Calculated properties

With r²SCAN+rVV10, we obtain for Y5C3 in R-3m a theoretical bandgap energy of 0.0 eV.